First-principles data

Formula & Theory & Remark & Result \\
\hline
SiF$_{3}$* → SiF$_{2}$* + F* on Mo(111) & r2SCAN+rVV10//rev-vdW-DF2 & not checked against measurements & reaction energy (each species adsorbed separately) 0.15 eV \\
gas-phase reaction CH3CH(CH3)NCHCHO → CH3C(CH3)NCHCHO + H & RPBE//PBE0-D3(BJ) & not checked against measurements & reaction enthalpy at 298 K 284.2 kJ/mol \\